First-principles data

hexagonal lanthanum trichloride (space group P6_3/m, #176), neutral La vacancy, 24-atom cell | r2SCAN | average outward movement of the atoms coordinating the defect site 0.068 Å | maximum host-atom displacement 0.202 Å
zirconium titanium nitride Zr2TiN3 (space group P-3m1, #164) | PBEsol | a-axis length 3.149 Å | unit cell dimension c 7.680 Å
strontium sulphite (space group P2_1/m, #11) | HSE06@PBE | calculated E_gap 5.9 eV
In3As2Sb(11-20) slab (space group P3m1, #156), 4.4 Å film | LDA | ionization energy 5.1 eV
chalcopyrite copper thiogallate | r2SCAN | calculated E_gap 1.3 eV [experiment: band gap 2.43 eV (chalcopyrite, direct)]
potassium hexafluororhodate(IV) (space group P-3m1, #164), neutral K vacancy, 27-atom cell | PBEsol | density of states within about 0.4 eV of the Fermi energy 0.535 states/eV per atom | spin polarization near the Fermi level -74.30 % | net spin magnetisation per cell 4 μB | largest on-site spin moment 0.670 μB
3C-aluminium nitride(110) slab, 18.6 Å film | PBE | CBM depth below vacuum 2.9 eV [experiment: AlN (phase not stated): electron affinity 1.9 eV (clean surface, approximate)]
Bi2InSbTe3Se3 (space group Cm) | PET-OMat-S+D3(BJ) (machine-learned potential) | K0 37 GPa
Ge3Si3N8 (space group Pm) | PBE | a-axis length 7.872 Å | b lattice parameter 3.017 Å | unit cell dimension c 7.900 Å
HfTi3O8 (space group Amm2), F substituting for O (site 5 of 6), 12.5% F | rev-vdW-DF2+U | net spin magnetisation per cell 1 μB | largest on-site spin moment 0.456 μB
yttrium scandium nitride YScN2 (space group Cm, #8), neutral Y-on-Sc antisite (site 1 of 3), 36-atom cell | PBEsol | average outward movement of the atoms coordinating the defect site 0.060 Å | maximum host-atom displacement 0.076 Å
ZnS, (10-10) film, about 10 Å thick | PBE | CBM depth below vacuum 3.8 eV